We ran harmonic transition-state theory on optB88-vdW//rev-vdW-DF2 on the reaction SiH2Cl2* → SiH2Cl* + Cl* on Si-terminated TaSi2(10-12) precovered with 9.2 Cl per nm² (1.53 nm² cell) (remark: the same calculation in rev-vdW-DF2 missed its lab check on clean surfaces' barriers; the surface itself rearranges; the layer rearranges into a lower form than its reference; it may split as it lands; the layer has a lower arrangement that the search missed; counts from the reactant's rearranged layer; the top may be too high, as its layer is in a higher form than the reactant's; may include a further rebuilding of the surface; the layer is metastable; only an estimate, as no saddle converged) and found that its log10 of the forward rate constant in s⁻¹ (200 °C) is -21.8, its log10 of the forward rate constant in s⁻¹ (300 °C) is -16.2 and its log10 of the forward rate constant in s⁻¹ (400 °C) is -12.3.
When gaseous La(NH2)(NMe2)2 (name: amidobis(dimethylamido)lanthanum) is calculated with ωB97X-D3(BJ), the zero-point energy is 5.039 eV.
When an N dangling bond (backed by two Si) near the interface of Si3N4 on GaN(1-100) (1.5 Å from interface 1 on the amorphous Si3N4 side) is calculated with HSE06 (remark: one site in one model; this method missed its lab check), the transition level above valence band of GaN (+1/0) is 1.67 eV, the transition level below conduction band of GaN (+1/0) is 1.54 eV, the transition level above valence band of amorphous Si3N4 (+1/0) is 0.96 eV, the transition level below conduction band of amorphous Si3N4 (+1/0) is 3.48 eV, the transition level above valence band of GaN (0/-1) is 2.35 eV and the transition level below conduction band of GaN (0/-1) is 0.86 eV.
We ran B3LYP-D4/C-PCM on the second transition state in the aqueous cleavage of the Ta-O bond of TaO(OH)2-OTaO(OH)2 (a cluster model of Ta2O5) by HF (4 further explicit waters, etchant at 1 mol/L, a path on which the metal first binds the new group; at this point: 2 H transfers) and found that its Ta-O distance (bond to the leaving group) is 2.069 Å and its magnitude of the imaginary frequency is 538 cm-1.
When a head-to-tail 90° (101) domain wall in tetragonal PbTiO3 containing a substitutional Ga_Ti defect (charge state -1, defect at fractional coordinates (0.5, 0.5, 0.5) of the nonpolar parent cell, one defect per 89 Å² of domain wall) is calculated with r²SCAN on r²SCAN+rVV10 geometries (remark: not checked against measurements; a lower bound), the barrier for the same area of wall without the defect is 0.047 eV.
We ran r²SCAN+rVV10 on the band of the antisymmetric Si-N stretch of N bonded to two C and Si (mixed with the symmetric N-C stretch of CH3 bonded to N; one mode per cell) at the reacting site after the step N-H* + SiMe2(NMe2)2 → N-SiMe(NMe2)2* + CH4 on (0001) face of beta-Si3N4 carrying 6.0 NH2 sites and 6.0 NH sites per nm² (cell area 1.5 nm²) (remark: the product may have lower forms) and found that its mean length of the stretching bonds is 1.736 Å, its Cartesian force constant between the bond's two atoms (along the bond) is 18.7 eV/Å² and its share of the named motion in the band is 44 %.
We ran PW6B95-D3(BJ)//ωB97X-D3(BJ) on the vapour-phase ligand metathesis Al(C2H5)2(CH3) + Al(CH3)3 → 2 Al(C2H5)(CH3)2 (remark: not checked against measurements) and found that its reaction enthalpy at 298 K is -0.3 kJ/mol.
We ran r²SCAN with a full core hole on an O atom (neighbours In at 2.16 Å (which has 5 O), In at 2.17 Å (6 O), In at 2.28 Å (4 O), In at 2.59 Å (5 O); 3.4 Å from the defect) at an O vacancy (charge 0; the missing O was bonded to 2 In and 2 Ga; nearest metals In at 2.1 Å, In at 2.1 Å, Ga at 2.1 Å, Ga at 2.4 Å and In at 3.5 Å) in amorphous In-Ga-Zn oxide (In:Ga:Zn = 3:2:1) (remark: such values missed their lab check; a learned potential made the glass) and found that its shift of the onset of the O K-edge absorption (relative to the same atom without the defect) is -0.71 eV and its shift of the centroid of the O K-edge absorption (relative to the same atom without the defect) is 0.06 eV.
We ran r²SCAN on the K-C pair (K_{i}–C_{O}) in α-quartz SiO2 (total magnetic moment 2 μB for q = +1 and 1 μB for q = 0, metastable configuration at q = +1) (remark: such energies were too low in their lab check) and found that its vertical emission energy if radiative (electron capture at charge +1) is 4.03 eV and its vertical photoionization energy (hole release from charge +1) is 2.58 eV.
We ran r²SCAN on an O atom (bonded to 2 Ga and 1 Zn at 1.81 to 1.97 Å) in amorphous Ga-Zn-O with Ga:Zn = 2:1 (pristine structure from quench run 5) (remark: such values missed their lab check; a learned potential made the glass) and found that its quadrupole coupling C_Q of ¹⁷O is 5.46 MHz and its field-gradient asymmetry η is 0.22.
When ABC-type thermal ALD of Ni on Ni(111) (A = Ni(CH2CHCH2)2, B = O3, C = H2) (doses: 10 Pa for 2 s then 100 Pa for 10 s then 100 Pa for 10 s, with 5 s purges) is calculated with a mean-field microkinetic model on optB88-vdW//rev-vdW-DF2 (worse than guessing on published processes) (remark: this model missed its lab check; the model has no sink for the precursor's carbon, so any that stays limits growth), the lowest temperature of the ALD window (scanned from 50 to 400 °C) is 100 °C.
We ran r²SCAN+rVV10 on a single Cu adatom on monolayer h-BN under 3% of biaxial tension (remark: this method missed its lab check on barriers) and found that its hopping diffusion barrier in the easiest direction is 0.151 eV.
We ran DD-r²SCAN on Mn on Ti's site in rutile TiO2 [P42/mnm] (net spin 4 μB at charge -1 and 5 μB at charge -2) (remark: depends on the cell's size; such values missed their lab check) and found that its vertical photoionization energy (electron release from charge -2) is 2.27 eV.
We ran ωB97M-V/C-PCM//B3LYP-D4 with no outer waters and a literature proton hydration energy on the aqueous equilibrium [Cr(NH2OH)(H2O)5]³⁺ ⇌ [Cr(NH2OH)(OH)(H2O)4]²⁺ + H⁺ (ligand, in any protonation state: hydroxylamine) (remark: the same calculation in ωB97M-V/SMD missed its lab check) and found that its pKa at 25 °C is -11.1.
When diffusion of the Ga_{Co}-V_{Co} complex in alpha-Co (path: the lowest for long-range travel) is calculated with PBEsol (remark: a rival form or path lies close; the same calculation in RPBE missed its lab check), the lowest principal value of the saddle's elastic dipole less the ground state's orientation average (positive if it expands the crystal) is -1.5 eV, the middle principal value of the saddle's elastic dipole less the ground state's orientation average (positive if it expands the crystal) is -0.6 eV and the highest principal value of the saddle's elastic dipole less the ground state's orientation average (positive if it expands the crystal) is 8.5 eV.
When N-doped amorphous Ga-Zn-O (one N_O, Ga:Zn = 1:1) (O site, originally CN = 4 with r(O–Ga) = 1.85, 1.89 Å and r(O–Zn) = 2.12, 2.25 Å, EC − EF = 0, w.r.t. ½N2 and ½O2) is calculated with HSE06 (remark: a learned potential made the glass; not checked against measurements, and a related check on crystals missed; one site in one model), the formation energy (charge +1) is 6.55 eV and the formation energy (charge -1) is 3.42 eV.